Computed values

Formula & Space group & Functional & Result \\
\hline
Rb4Zr6CCl18 & C2/m & r2SCAN+rVV10 & splitting of the top two valence bands 0.00 eV \\
CaLa5Ir4 & C2/m & DFT (r2SCAN) & elastic stiffness constant C44 8.4 GPa; elastic stiffness constant C55 12.7 GPa; elastic stiffness constant C66 45.8 GPa; elastic stiffness constant C15 6.4 GPa; elastic stiffness constant C25 7.2 GPa; elastic stiffness constant C35 2.9 GPa \\